Simulation summary

[DFT-r2SCAN] Pt2AgAu (R-3m), 197Au Mössbauer spectrum: quadrupole splitting (Au) = -0.22 mm/s, field gradient Vzz (Au) = -2.09 ×10²¹ V/m², field gradient's asymmetry (Au) = 0.00
[DFT-HSE06] h-BN, C-vacancy pair (C_N–V_N): binding energy (positive if they attract) (C_N(0) + v_N(+1) → C_N–v_N(+1)) = 0.27 eV
[DFT-r2SCAN] Ti3VMn2 (P4/mmm): magnetisation = 0.33 T, spin polarisation at Fermi level = -51 %
[r2SCAN with HSE06 band edges] Li2ScIO6 (R3, No. 146), Mg incorporated on the Sc sublattice, equilibrated with the crystal's decomposition phases (remark: further charges may be stable): formation energy with Fermi level in mid gap = 0.30 eV